First-principles data

* low-density amorphous structure of InGaZnO4 at 4.75 grams per cubic centimetre, O atom (of a hydroxyl; neighbours Zn at 1.96 Å (which has 4 O), In at 2.22 Å (5 O); H at 0.963 Å; 0.96 Å from the defect) at interstitial H (charge -1; as a hydroxyl; nearest metals Zn at 2.4 Å, In at 2.7 Å, Ga at 3.0 Å, Zn at 3.4 Å and Zn at 4.0 Å): r2SCAN (remark: not checked against measurements; a learned potential made the glass; metals trap two of the electrons, and in HSE06 such forms are almost never as stable as charge +1; includes a lasting rearrangement of the glass; without the cell's charged background, about 0.2 eV higher per unit of positive charge; with the core hole its sign may differ) O 1s binding energy shift in the initial-state approximation, relative to the O mean in the pristine film 0.52 eV, initial-state ΔBE(O 1s) vs. the same atom without the defect 0.63 eV